First-principles data

Q: What does r²SCAN+rVV10 give for H2 adsorbed on AlN(0001), with NH2 on three in four of the top Al atoms and NH3 on the rest, carrying the product of N-H* + MoF6 → N-MoF5* + HF (1.00 nm² cell) (remark: the polar slab has an unscreened field; the precursor's own reaction is doubtful; the reference surface relaxed to a lower form)?
A: The d(H_ads–F_surf), shortest is 2.53 Å and the net Bader charge of the adsorbed molecule is 0.01 e.